First-principles data

## Ir5In6 [Immm, orthorhombic]
r2SCAN results
colour CIELAB (L*): 75
colour CIELAB (a*): 3
colour CIELAB (b*): 4
colour CIELAB (C*): 5

## Cu6Zn8Ge [R-3, rhombohedral]
r2SCAN results
field gradient Vzz (Cu): -1.62 ×10²¹ V/m²
field gradient's asymmetry (Cu): 0.28
quadrupole coupling size (Cu): 8.64 MHz
highest NQR line (Cu): 4.38 MHz
field gradient Vzz (Ge): 14.3 ×10²¹ V/m²
field gradient's asymmetry (Ge): 0.00